First-principles data

Q: What does PET-OMAD-S (machine-learned potential) give for Al3GaSb4 (P-43m, cubic)?
A: The bulk modulus is 47 GPa.